Calculations on thermal ALD of Mo on Mo(110) from MoO2Br2, then (CH3)3CNH2 (doses: 10 Pa for 2 s then 100 Pa for 10 s, with 5 s purges) with a mean-field microkinetic model on r2SCAN+rVV10//rev-vdW-DF2 (worse than guessing on published processes) (remark: this model missed its lab check; saturation is unsure, as dense layers rebuild the surface; no growth of Mo, with solid MoO2 favoured; that may be false, as this functional puts deposition too far uphill) yield a net Mo growth per cycle (300 °C) of 0.00 atoms/nm².
Calculations on the thermal ALD process for Mo5Si3 with MoCl4 as the first precursor and SiH3N(CH3)2 as the second reactant on Si-terminated Mo5Si3(110) (doses: 10 Pa for 2 s then 100 Pa for 10 s, with 5 s purges) with a mean-field microkinetic model on rev-vdW-DF2 (worse than guessing on published processes) (remark: this model missed its lab check; some by-products' volatility is assumed; saturation is unsure, as dense layers rebuild the surface; by-products leave only because the model's crowding weakens their binding; self-limited growth, off the film's composition, with solid C favoured; the outcome rests on a by-product's vapour pressure, which is very unsure) yield a net Mo growth per cycle (400 °C) of 4.7 atoms/nm² and a net Si growth per cycle (400 °C) of 9.5 atoms/nm².
With a mean-field microkinetic model on RPBE//rev-vdW-DF2 (worse than guessing on published processes), we obtain for thermal ALD of MoSi2 on Si-terminated tetragonal MoSi2(112) from MoF5, then SiH3Cl (doses: 10 Pa for 2 s then 100 Pa for 10 s, with 5 s purges) (remark: this model missed its lab check; growth from the precursor alone may be false; saturation is unsure, as dense layers rebuild the surface; no growth of MoSi2; that may be false, as this functional puts deposition too far uphill) a net Mo growth per cycle (200 °C) of 0.00 atoms/nm² and a net Si growth per cycle (200 °C) of -0.025 atoms/nm².